Calculated properties

Ca1 Fe6 Ge6 [P6/mmm, hexagonal] / DFT (r2SCAN) / volume 14.3 Å³/atom
FeIrAs6 [C2/m] / DFT (r2SCAN) / volume 18.6 Å³/atom
Cd3 Th1 [P6_3/mmc, hexagonal] / DFT (r2SCAN) / volume 24.9 Å³/atom
Ba8Ni6N7 [C2/c] / DFT (r2SCAN) / volume 21.6 Å³/atom
Au1 Br6 Hg1 Na2 [P1, triclinic] / r2SCAN+rVV10 / volume 29.5 Å³/atom
F8 K3 W1 [Cmc2_1, orthorhombic] / r2SCAN+U / volume 15.3 Å³/atom
Co1 Sn1 Y1 [Pnma, orthorhombic] / DFT (r2SCAN) / volume 21.1 Å³/atom
Bi1 K2 Sb1 Zn2 [P-6m2, hexagonal] / r2SCAN+rVV10 / volume 31.5 Å³/atom